Calculations on Ni$_{2}$Cu$_{2}$Al$_{2}$In (space group Amm2) with HSE06 (remark: doubtful: it includes the strain energy of another functional's geometry) yield an alloy formation enthalpy from the I4mm parent compounds Ni$_{2}$Cu$_{2}$Al$_{3}$ and Ni$_{2}$Cu$_{2}$In$_{3}$ of 44.13 meV per atom.

Calculations on Ni$_{2}$Cu$_{2}$AlIn$_{2}$ (space group Amm2) with PBEsol (remark: doubtful: the cell and its end members may not have kept one structure) yield an alloy formation enthalpy from the I4mm parent compounds Ni$_{2}$Cu$_{2}$Al$_{3}$ and Ni$_{2}$Cu$_{2}$In$_{3}$ of 39.28 meV per atom.